| compound | space group | case | method | result |
|---|---|---|---|---|
| In4Sb3Se | Pmm2 | - | r2SCAN | electronic density of states near the Fermi level (within about 0.2 eV) 0.426 states/eV per atom |
| LiCuHgPbTe4 | I-4 | - | r2SCAN+SOC | electronic density of states near the Fermi level (within about 0.4 eV) 0.240 states/eV per atom; ΔH_mix relative to Cu2HgPbTe4 (I-42m) and Li2HgPbTe4 (I-42m) -2.186 meV/atom |
| Ag3Zn | I4/mmm | - | HSE06 | electronic density of states near the Fermi level (within about 0.2 eV) 0.238 states/eV per atom; average Fermi velocity 15.27 10⁵ m/s |
| Sb3Al2N5 | I-4m2 | - | HSE06 | electronic density of states near the Fermi level (within about 0.2 eV) 0.147 states/eV per atom |
| NaAlSe2 | C2 | -1.2% uniaxial strain along [010] | r2SCAN | energy relative to the unstrained structure 0.349 meV/atom; applied uniaxial stress (σ > 0 for tension) -0.255 GPa |
| Cu2Ge4Sb5As | Cm | - | r2SCAN+SOC | enthalpy of formation 0.05 eV atom⁻¹ |
| Ti6NbAlC4 | P-6m2 | - | r2SCAN | electronic density of states near the Fermi level (within about 0.4 eV) 0.445 states/eV per atom |
| Zr2N | Pnnm | - | HSE12s+SOC | calculated energy band gap 0.00 eV |